DFT-PBEsol predicts that the (001) surface of Pb2SnS3 (space group Immm) (6.2 Å film) has a calculated energy gap of 0.0 eV.
hybrid DFT (HSE06) gives tetragonal CaFeSn3 (space group #107) (remark: doubtful: it includes the strain energy of another functional's geometry) an E_f of 0.0 eV/atom.
r2SCAN+D3(BJ)-ATM gives the rhombohedral MgVN2(11-20) surface (space group #166) (film thickness 4.3 Å) a magnetic moment of 0.1 μ_B/atom.
DFT-PBEsol predicts that Pu4O4ICl3 (space group I4mm) has a highest spin magnetic moment among all atomic sites of 4.302 Bohr magnetons.
DFT (r2SCAN) gives the K_Sr defect (11-fold site) in hexagonal Sr6PtBi2 (space group #189) (substitution level 1/18) a density of electronic states g(E) within roughly 0.4 eV on either side of the Fermi level of 0.555 states/eV per atom.
DFT (r2SCAN) predicts that the Ca_La defect in tetragonal Ba3Mg4La (space group #123) (substitution level 1/4) has a cell length a of 4.247 Å, a c-axis length of 17.34 Å, a doped-site bond distance d_avg, averaged over the 8 nearest neighbours of 3.455 Å and a volumetric strain based on volume per atom of 0.258 %.
rev-vdW-DF2 gives a neutral Zn vacancy (site 3 of 5) in La2Zn7Ga (space group P-4m2) (30-atom cell) a density of electronic states g(E) within roughly 0.4 eV on either side of the Fermi level of 0.585 states/eV per atom.
v2-sregTM gives a vanadium substitutional on Mn in hexagonal MnCoGe (space group #194) (dopant: V, 25%) (remark: doubtful) a density of electronic states g(E) within roughly 0.4 eV on either side of the Fermi level of 0.783 states/eV per atom, a spin polarization near the Fermi level of -19.11 %, a M_tot per cell of 8.428 Bohr magnetons and a highest spin magnetic moment among all atomic sites of 2.855 Bohr magnetons.
DFT-PBEsol gives monoclinic Ag2Cr2SnS6 (space group #12) a magnetic moment of 0.5 μ_B/atom.
hybrid DFT (HSE06) gives the Ge_i^{0} defect in triclinic ordered Ge0.125Si0.875 (space group #1) (32-atom host supercell, Si-rich regime) (remark: doubtful: it includes the strain energy of another functional's geometry) an E_f of 4.7 eV.
DFT (r2SCAN) gives SrIrZnO5 (space group C2/c) a density of electronic states g(E) within roughly 0.4 eV on either side of the Fermi level of 0.216 states/eV per atom, a spin polarization near the Fermi level of 30.28 % and a highest spin magnetic moment among all atomic sites of 1.272 Bohr magnetons.
DFT (r2SCAN) gives the orthorhombic CaMnOS(100) surface (space group #36) (film thickness 3.7 Å) (remark: not the ground state; doubtful: the cells may differ in a second way, such as a distortion that only some of them made, so their differences needn't come from the stated change) a conduction band minimum below the vacuum level of 2.3 eV.